Computed values

Q: What does DFT (r2SCAN) give for Ti6Mo2N9 (011) [Imm2, orthorhombic]?
A: The specific surface energy is 1.18 J m⁻².

Task: estimate the DFT (r2SCAN) result for La3O4 (01-13) [P-3m1, trigonal].
Answer: ionization potential 1.77 eV